First-principles data

formula; symmetry; case; experiment; theory; remark; theoretical smallest direct gap [eV]
O3 Sn1 Ti1; P2_1/m; (010)-plane biaxial strain: +2.4%; -; DFT-HSE06; -; 3.319
C2 Sn1 Zr1; P3m1; -; -; DD-RSH-CAM; -; 2.287
CaBeZn2O4; I-42m; -; -; r2SCAN+rVV10; doubtful: it relaxed to a cell whose proportions differ from the given one's by over 8%; 2.744
barium oxide; P6_3/mmc; at a pressure of 6 GPa; BaO (NaCl type, Fm-3m) at ambient pressure: smallest direct gap 3.98 eV (single crystal, 2 K, direct gap at X point); DFT-HSE06; -; 3.419
Na1 Pt2 S3; R-3m; -; -; TASK; -; 1.577
Na2LiInI4; I4/mmm; -; -; SCAN; -; 1.885
Al1 Ba1 Ga1 Se4; P4/nbm; (001)-plane biaxial strain: +1.5%; -; DFT-PBEsol; -; 2.090
I1 P1 S1; C2/m; -; -; HSE06+D3(BJ); -; 1.807